With r2SCAN+rVV10, we obtain for a surface Si atom (bonded to 3 N, and to O of the adsorbate; 0.3 Å above the adsorbate-free surface's top heavy atom; one of 2 alike) beside reacted acetic acid (split into C2H3O2 (on Si) and H (on N)) on bare (10-10) face of beta-Si3N4 (surface coverage 0.76 nm⁻²) (remark: other products may be lower) a distance from Si to its nearest bonded N neighbour of 1.67 Å, a longest Si-N bond distance of 1.70 Å and a substrate–adsorbate bond distance d(Si–O) of 1.77 Å.